DFT results

1. InTe in #187, 2D sheet, 1-layer: PBE+D3(BJ) formation energy from the elements -0.20 eV/atom
2. HgTiN2 in #156: SevenNet-0 (machine-learned potential) formation energy from the elements -0.32 eV/atom
3. Sb2SeTe2 in #11: DFT-PBE formation energy from the elements -0.16 eV/atom
4. RbBa3 in #194: PET-MAD-S 1.6 (machine-learned potential) formation energy from the elements 0.13 eV/atom
5. Ti4PdPt3Si4 in P-43m: PET-OMAD-S (machine-learned potential) formation energy from the elements -0.91 eV/atom
6. alpha-Na2MoO4: DFT-PBEsol formation energy from the elements -2.12 eV/atom; vs expt.: formation enthalpy = -364 kcal/mol, or -2.25 eV/atom (298 K)
7. Mg2Ag5 in #71: DFT-PBEsol formation energy from the elements -0.08 eV/atom
8. BiSbS3 in #160: PBE+D3(BJ) formation energy from the elements -0.40 eV/atom
9. Al3InPAs3 in Amm2: SevenNet-l3i5 (machine-learned potential) formation energy from the elements -0.45 eV/atom
10. CeTe3 in #63, 2D sheet, 1-layer: rev-vdW-DF2 formation energy from the elements -0.93 eV/atom
11. Mg2Pt2TiMnO8 in C2/m: DFT-PBEsol formation energy from the elements -1.78 eV/atom
12. SiGe5N8 in Pm: DFT (LDA) (remark: doubtful: it includes the strain energy of another functional's geometry) formation energy from the elements -0.63 eV/atom